Calculated properties

| Compound | Space group | Case | Theory | Remark | Result |
|---|---|---|---|---|---|
| a-Si3N4 with 4.3 NH2/nm² and 4.3 NH/nm² | - | reaction [C2F3O2]* + Ru(EtCp)2 → EtCp* + [C2F3O2]Ru(EtCp) (Ru(EtCp)2 = bis(ethylcyclopentadienyl)ruthenium) at a full inhibitor layer of CF3COOH (bound by CF3COOH + NH2* → C2O2F3* + NH3; 3.4 per nm²), 1.16 nm² periodic slab model | optB88-vdW//r2SCAN+rVV10 | not checked against measurements; a structure isn't fully relaxed; from a constrained structure, not a true saddle; its edge-sharing tetrahedra may be unusually reactive; one patch of a glass that a learned potential made; other bonds change too; the slab has a lower form | saddle-point energy relative to the isolated reactants 4.74 eV; E_TS − E_IS, with the adsorbed state as initial state (IS) 5.70 eV |
| the reaction CoCl2* → CoCl* + Cl* on Co/Si-terminated CoSi2(110) | - | - | optB88-vdW//rev-vdW-DF2 | this method puts whole depositions too far uphill | reaction energy for separately adsorbed reactants and products -0.68 eV |
| hexagonal La2O3 | P-3m1 | interstitial Au | DD-RSH-CAM | - | d_min(Au–O), q = +3 2.00 Å; d_min(Au–O), q = +1 2.00 Å; d_min(Au–O), q = -1 2.73 Å |
| SiO2/Si(110) | - | Si vacancy (charge -1; spin moment 1 μB; 6.7 Å into the Si from the interface; nearest its centre are Si at 1.9 Å, Si at 1.9 Å and Si at 2.1 Å) in a stack | PBEsol on HSE06 geometries | atoms' shifts narrowly missed their lab check; one small model of the interface | initial-state Si 2p binding-energy shift caused by the defect (mean over 7 atoms 3.8 Å from the defect's centre, the 2nd highest in value of 3 sorts there) -0.35 eV; defect-induced Si 2p XPS binding energy shift in the initial-state approximation for the one atom of the highest-valued of 3 types located 3.8 Å from the center of the defect -0.31 eV; initial-state contribution to the defect-induced Si 2p binding-energy shift of an atom 4.3 Å from the defect's center -0.32 eV |
| clean Ru(0001) | - | MoCl5 adsorbed on a full inhibitor layer of trimethoxy(propyl)silane (bound by Si(nPr)(OMe)3 → SiC6H15O3* + ½ H2; 1.9 per nm²), 1.57 nm² periodic slab, gas held at 10 Pa | transition-state theory on r2SCAN+rVV10 | not checked against measurements; the inhibitors move aside, over an unknown barrier; with estimated vibrations | log10(equilibrium coverage) of the molecularly adsorbed species at 400 °C, as a fraction of sites and with reactions neglected 0.0 |
| gas-phase dissociative electron attachment e⁻ + GaH2(OSiMe3) → GaH(OSiMe3)⁻ + H | - | - | CCSD(T)//ωB97X-D3(BJ) | not checked against measurements | minimum energy thermochemically required for the reaction at 0 K 1.63 eV |
| one K atom on free-standing pristine monolayer 1T-TiS2 | - | - | rev-vdW-DF2 on r2SCAN+rVV10 geometries | not checked against measurements | permeation barrier across the sheet, referenced to the landing site 5.81 eV |
| conversion of RhCl3* + SiH3* to RhCl2* + SiH3Cl* on the Si-terminated (011) slab of RhSi in the MnP structure (unit cell with b < a < c) | - | - | rev-vdW-DF2 | this method puts whole depositions too far uphill | reaction energy for separately adsorbed reactants and products 0.27 eV |
| amorphous SiO2 surface with 4.1 OH groups per nm² | - | band of the Si-O stretch of OH bonded to Si (mixed with the motion of the slab's own bonds; the lower in wavenumber of 2 such; one mode per cell) at the reacting site after the step O-H* + Hf(NEtMe)4 → O-Hf(NEtMe)3* + HNEtMe, slab model with a cell area of 1.5 nm² | r2SCAN+rVV10 | one small patch, and a learned potential made the glass; the product may have lower forms | mean bond distance of the stretching bonds 1.626 Å; longitudinal interatomic force constant (Cartesian IFC) of the bond 25.9 eV/Å²; fraction of the band's vibrational character from the assigned motion 72 % |
| ZnO (space group P6_3mc) doped with 8.8×10²⁰ cm⁻³ of Ti replacing 2.08% of the Zn atoms | - | non-SOC calculation, ordered array of neutral impurities, host at its undoped r2SCAN lattice constants | r²SCAN | the same calculation in HSE06 missed its lab check | ΔE_BM (pristine host, rigid-band model, equal electron density) 1.648 eV; rigid-band conductivity effective mass of the pure host at the same free-electron density 0.523 m₀; ħω_p (unscreened, undoped host in the RBA, equal electron density) 2.16 eV |
| Rh | Fm-3m | (001)[100] shear loading, all other σ_ij = 0 | PBEsol | the same calculation in r2SCAN missed its lab check | theoretical shear strength at the first true-stress peak 20.8 GPa |
| rutile SnO2 | P4_2/mnm | nearest-neighbor H_i–V_Sn pair, charge -2, spin 1/2, about C1 symmetry, nucleus: Sn with 6 O at 2.06 to 2.08 Å, 3.58 Å from the atom with the most spin | DD-PBE0 on HSE06 geometries | the isotropic part lacks core polarization | isotropic component of the tin-119 hyperfine tensor 20.8 MHz; anisotropic part (A∥ − a)/2 of the ¹¹⁹Sn hyperfine interaction -0.82 MHz |